When zinc-blende cadmium selenide in F-43m (+1.6% (111) biaxial strain) is calculated with Stillinger-Weber (force field), the total energy per atom referenced to zero strain is 4.892 meV/atom and the mean biaxial stress (tension positive) is 1.733 GPa.
We ran PET-OMat-S (machine-learned potential) on Pb2SnS2Se in I4/mmm (+1.5% (001) biaxial strain) and found that its total energy per atom referenced to zero strain is 4.663 meV/atom and its mean biaxial stress (tension positive) is 1.758 GPa.